Computed values

1. α-cristobalite SiO2(101) with 4.9 Q³ silanols/nm², surface O atom (bonded to H and Si, and to Sn of the adsorbate; donating an H bond to O; 0.3 Å below the adsorbate-free surface's top heavy atom) beside intact adsorbed Sn(OMe)4, adsorbed at a surface density of 0.61 × 10¹⁴ per cm²: PBEsol ΔSCF on r2SCAN+rVV10 geometries (remark: its lab check passed, but had no case like this) core-level O 1s binding energy (from the vacuum level of the adsorbate-free surface, calibrated to one measured line) 538.65 eV, core-level O 1s binding-energy shift (relative to the substrate's own line) 0.71 eV